Computed values

formula & space group & theory & remark & mixing enthalpy with respect to Immm CaMg5Ga2 and Immm CaMg5Al2 [meV per atom] \\
\hline
CaMg5AlGa & C2/c & PBEsol & doubtful: the cell and its end members may not have kept one structure & 10.29 \\